DFT results

Task: estimate the r2SCAN result for interstitial oxygen near the interface between SiO2 and Si(111) (0.4 Å into the Si from interface 2, bonded to 2 Si at charge 0) (remark: one site in one model; shallow levels aren't counted).
Answer: charge state of lowest formation energy over the whole Si band gap 0.00 e